Calculated properties

Ru(C2H5)Cp(CO) adsorbed on Ru(10-11) by rev-vdW-DF2 (remark: a bond is so stretched that an adsorbate may be little more than its pieces) -> net atoms-in-molecules (AIM) charge of the adsorbate -0.79 e, Δφ on adsorption at 1.59 nm² per adsorbate -0.61 eV, highest-frequency harmonic mode of the adsorbate 3107 cm⁻¹
butanal adsorbed on amorphous Si3N4 with 4.3 NH2 and 4.3 NH per nm², molecular adsorption, coverage 0.86 nm⁻² by r²SCAN+rVV10 (remark: one small patch, and a learned potential made the glass; the surface is metastable, as it has a lower form; at best metastable, as a reacted form is lower in r2SCAN+rVV10) -> net QTAIM charge of the adsorbate -0.48 e, VL shift upon adsorption -0.06 eV
adsorbed CCF on Ir(111) by rev-vdW-DF2 -> net atoms-in-molecules (AIM) charge of the adsorbate -0.40 e, Δφ on adsorption at 1.03 nm² per adsorbate -0.21 eV, highest-frequency harmonic mode of the adsorbate 1416 cm⁻¹
Si2H6 adsorbed at the hydroxylated (001) surface of anatase TiO2, with a terminal OH density of 4.7 nm⁻², molecular adsorption, coverage 0.78 nm⁻² by r²SCAN+rVV10 (remark: the real surface's reconstruction is left out; at best metastable, as a reacted form is lower in r2SCAN+rVV10; some Bader basins are ill defined) -> net QTAIM charge of the adsorbate 0.02 e
SiFN(CH3)2 adsorbed on the Ni/Si termination of NiSi(111) by rev-vdW-DF2 (remark: the surface itself rearranges) -> net atoms-in-molecules (AIM) charge of the adsorbate -0.35 e, Δφ on adsorption at 1.16 nm² per adsorbate -0.65 eV, highest-frequency harmonic mode of the adsorbate 3026 cm⁻¹
AlMe3 adsorbed on amorphous InGaZnO4 with 6.9 OH per nm², molecular adsorption, coverage 0.86 nm⁻² by r²SCAN+rVV10 (remark: one small patch, and a learned potential made the glass; the surface is metastable, as it has a lower form; at best metastable, as a reacted form is lower in r2SCAN+rVV10) -> net QTAIM charge of the adsorbate 0.05 e, VL shift upon adsorption 0.56 eV
Cl/m-ZrO2(001), hydroxylated, 7.5 bridging OH nm⁻², adsorbate density 0.93 nm^-2 by r²SCAN+rVV10 -> net QTAIM charge of the adsorbate -0.45 e, VL shift upon adsorption 0.20 eV, magnitude of the net Hirshfeld spin moment on the adsorbate 0.38 μ_B
CH4 adsorbed on a free monolayer of WSe2, coverage 0.66 per nm², intact by r²SCAN+rVV10 -> net QTAIM charge of the adsorbate -0.01 e, VL shift upon adsorption -0.02 eV
RhCl(PF3) adsorbed on Al/Rh-terminated RhAl(110) by rev-vdW-DF2 (remark: some starts fell apart, so it may be short-lived) -> net atoms-in-molecules (AIM) charge of the adsorbate -1.25 e, Δφ on adsorption at 1.01 nm² per adsorbate 0.45 eV, highest-frequency harmonic mode of the adsorbate 806 cm⁻¹
cyclo-CH(SiI2)CHCHCHCH adsorbed on the Co/Si-terminated CoSi(100) surface by rev-vdW-DF2 (remark: a bond is so stretched that an adsorbate may be little more than its pieces) -> net atoms-in-molecules (AIM) charge of the adsorbate -0.75 e, Δφ on adsorption at 1.17 nm² per adsorbate -0.44 eV, highest-frequency harmonic mode of the adsorbate 3088 cm⁻¹
aniline adsorbed on α-quartz SiO2(0001) with 9.7 geminal silanols per nm², molecular adsorption, coverage 0.70 nm⁻² by r²SCAN+rVV10 -> net QTAIM charge of the adsorbate 0.09 e, VL shift upon adsorption -0.52 eV
CH2N on tetragonal MoSi2(112) with Si termination by rev-vdW-DF2 -> net atoms-in-molecules (AIM) charge of the adsorbate -1.97 e, Δφ on adsorption at 1.24 nm² per adsorbate -0.20 eV, highest-frequency harmonic mode of the adsorbate 2980 cm⁻¹
H2O2 adsorbed on a free monolayer of MoS2, coverage 0.72 per nm², intact by r²SCAN+rVV10 -> net QTAIM charge of the adsorbate -0.02 e, VL shift upon adsorption 0.45 eV
CHCHCHCHCCCHCH/IrSi(011), Si-terminated, axes b < a < c by rev-vdW-DF2 -> net atoms-in-molecules (AIM) charge of the adsorbate -2.67 e, Δφ on adsorption at 1.57 nm² per adsorbate -0.40 eV, highest-frequency harmonic mode of the adsorbate 3059 cm⁻¹
Rh(CH2CHCH2)2 adsorbed on Si-terminated MnP-type RhSi(011) (axes b < a < c) by rev-vdW-DF2 -> net atoms-in-molecules (AIM) charge of the adsorbate -1.18 e, Δφ on adsorption at 1.58 nm² per adsorbate -0.46 eV, highest-frequency harmonic mode of the adsorbate 3121 cm⁻¹
HNMe2 adsorbed on amorphous HfO2 with 6.7 OH per nm², molecular adsorption, coverage 0.84 nm⁻² by r²SCAN+rVV10 (remark: one small patch, and a learned potential made the glass) -> net QTAIM charge of the adsorbate 0.06 e, VL shift upon adsorption -0.40 eV